Computed values

compound	symmetry	method	result
Au2InGa	C2/m	r2SCAN meta-GGA	shortest Au–Ga distance 2.65 angstrom; shortest Au–In distance 2.85 angstrom
Na6Hg3F14	P3	r2SCAN meta-GGA	shortest Hg–F distance 2.07 angstrom; shortest Na–F distance 2.16 angstrom